Computed values

* CaPt2Au3 (space group No. 191): r2SCAN meta-GGA wavelength of the dip in reflectivity 460 nm, reflectivity at the dip wavelength 49 %
* TmCuGe (space group No. 194): r2SCAN meta-GGA wavelength of the dip in reflectivity 720 nm, reflectivity at the dip wavelength 56 %
* YTa2Ga2 (space group I4/mmm): r2SCAN meta-GGA wavelength of the dip in reflectivity 590 nm, reflectivity at the dip wavelength 40 %
* MgCuAu4Al2 (space group No. 166): r2SCAN meta-GGA wavelength of the dip in reflectivity 680 nm, reflectivity at the dip wavelength 66 %
* LaYCu2GeSi (space group No. 156): r2SCAN meta-GGA wavelength of the dip in reflectivity 450 nm, reflectivity at the dip wavelength 35 %
* Mg2Zn7 (space group No. 166): r2SCAN meta-GGA wavelength of the dip in reflectivity 600 nm, reflectivity at the dip wavelength 71 %
* BaPdZn (space group P-6m2): r2SCAN meta-GGA wavelength of the dip in reflectivity 430 nm, reflectivity at the dip wavelength 40 %
* CaMgPt2Al2 (space group No. 164): r2SCAN meta-GGA wavelength of the dip in reflectivity 440 nm, reflectivity at the dip wavelength 30 %
* PrCdTl (space group No. 194): r2SCAN meta-GGA wavelength of the dip in reflectivity 460 nm, reflectivity at the dip wavelength 50 %
* LaPdPtGa (space group No. 164): r2SCAN meta-GGA wavelength of the dip in reflectivity 510 nm, reflectivity at the dip wavelength 39 %
* Zr2Ni2Sn (space group Cmmm): r2SCAN meta-GGA wavelength of the dip in reflectivity 700 nm, reflectivity at the dip wavelength 48 %
* Sr4Ge5Si2 (space group No. 10): r2SCAN meta-GGA wavelength of the dip in reflectivity 400 nm, reflectivity at the dip wavelength 42 %
* Zr3Mo (space group No. 44): r2SCAN meta-GGA wavelength of the dip in reflectivity 570 nm, reflectivity at the dip wavelength 52 %
* CaMnCoGe2 (space group No. 119): r2SCAN meta-GGA wavelength of the dip in reflectivity 470 nm, reflectivity at the dip wavelength 43 %
* Ta4Mo (space group No. 87): r2SCAN meta-GGA wavelength of the dip in reflectivity 450 nm, reflectivity at the dip wavelength 48 %
* Sc2Ir5Sn (space group No. 55): r2SCAN meta-GGA wavelength of the dip in reflectivity 700 nm, reflectivity at the dip wavelength 51 %